Simulation summary

an O vacancy with added H near the interface of amorphous SiO2 on amorphous InGaZnO4 (model 2), 6.6 Å into the amorphous InGaZnO4 from interface 1 | HSE06 (remark: one site in one model; the defect moves or rebonds away from this site; a lower structure may be missing; the passivant doesn't stay bonded at the defect; an unsure charge correction; its depth differs with its charge; not checked against measurements) | reaction energy for defect passivation using H₂ molecules as source or sink of atoms, Fermi level at the middle of the amorphous InGaZnO₄ band gap (exothermic negative): -1.63 eV